Computed values

monoclinic IrNi3Ge4 (Pm); r2SCAN meta-GGA; net magnetic moment: 0.0 μB/atom
Sr16GaRh7Ta8O48 (I4/m); r2SCANh; net magnetic moment: 0.0 μB/atom
TiIrSn (F-43m); r2SCAN meta-GGA; net magnetic moment: 0.3 μB/atom
cubic Sn3Pd12Ta (Im-3m); r2SCAN meta-GGA; net magnetic moment: 0.0 μB/atom
orthorhombic SmCs2F5 (Pnma); r2SCAN meta-GGA (remark: 4f moments left out); net magnetic moment: 0.0 μB/atom
Tm3Ni6Si2 (Im-3m); r2SCAN meta-GGA (remark: 4f moments left out); net magnetic moment: 0.0 μB/atom
Ba3HfTa4O15 (P4/mbm); r2SCAN+rVV10; net magnetic moment: 0.0 μB/atom
cubic Rh3SmC (Pm-3m); r2SCAN meta-GGA (remark: 4f moments left out); net magnetic moment: 0.0 μB/atom
cubic BiGa8As7 (F-43m); r2SCAN meta-GGA; net magnetic moment: 0.0 μB/atom
trigonal TiBi16Sr7O48 (P-31m); DFT (PBEsol); net magnetic moment: 0.0 μB/atom
alpha-gallium(III) oxide; B3LYP; net magnetic moment: 0.0 μB/atom
monoclinic thulium carbodiimide (C2/m); r2SCAN meta-GGA (remark: 4f moments left out); net magnetic moment: 0.0 μB/atom
triclinic SnHgAg2TeSe3 (P1); r2SCAN+rVV10; net magnetic moment: 0.0 μB/atom
InTe (R3m); HSE06+D3; net magnetic moment: 0.0 μB/atom
orthorhombic GaKTe2 (Fdd2); HSE06 hybrid DFT; net magnetic moment: 0.0 μB/atom
Y4In3Ga(AsO4)8 (I-42m); B3LYP; net magnetic moment: 0.0 μB/atom
La11Au12ZnBi16 (P1); HSEsol; net magnetic moment: 0.0 μB/atom
Bi11CrF36 (C2); r2SCAN0 (remark: the magnetic order is undecided); net magnetic moment: 0.1 μB/atom
rhombohedral Mn6SbO12 (R-3); r2SCAN meta-GGA; net magnetic moment: 0.0 μB/atom
rhombohedral InYTe2 (R-3m); r2SCANh; net magnetic moment: 0.0 μB/atom
tetragonal Sc11Ge10 (I4/mmm); r2SCAN+rVV10; net magnetic moment: 0.0 μB/atom
triclinic ReTa3Bi12O28 (P1); r2SCAN meta-GGA; net magnetic moment: 0.0 μB/atom
orthorhombic BiPdBa (Pnma); DFT (PBEsol); net magnetic moment: 0.0 μB/atom
monoclinic CrInCl6 (C2); r2SCAN+rVV10; net magnetic moment: 0.0 μB/atom